Computed values

Y₂Sc₃N₅ (space group R3̄m, No. 166); DFT (PBEsol); unit-cell parameter a 3.275 angstrom; cell parameter along the c axis 40.08 angstrom
ordered W₀.₅Mo₀.₅Se₂ (space group Pmma, No. 51); rVV10; unit-cell parameter a 13.15 angstrom; b-axis lattice constant 3.355 angstrom; cell parameter along the c axis 5.812 angstrom
Mn₂Fe₃ (space group Fmmm, No. 69); DFT (PBEsol); unit-cell parameter a 2.759 angstrom; b-axis lattice constant 3.908 angstrom; cell parameter along the c axis 19.87 angstrom; density 8.602 g cm⁻³; average nearest-neighbour interatomic distance 2.392 angstrom; smallest interatomic separation 2.392 angstrom
Pd2Si (space group P31m), Ag substituting for Pd (4-fold site), 1 in 18; DFT (PBEsol); unit-cell parameter a 6.504 angstrom; cell parameter along the c axis 3.434 angstrom; average bond length at the dopant site (4 nearest neighbors) 2.526 angstrom; volume change per atom 0.652 %